Calculated properties

We ran PBEsol on rhombohedral BiFeO3 ([1-100], [0001] shear strain component = +4.5%) and found that its directionally averaged hole effective mass (harmonic mean) is 2.814 m₀, its maximum site-projected spin moment is 3.605 μB, its total energy per atom referenced to zero strain is 2.742 meV/atom and its shearing stress (τ) is 1.557 GPa. Experiment gives unstrained BiFeO3 (perovskite, R3c) an ordered moment of 3.7 μB (for Fe, neutron diffraction).
We ran PBEsol on Ga8N4As3Sb (P3m1) and found that its formation energy is -0.05 eV atom⁻¹.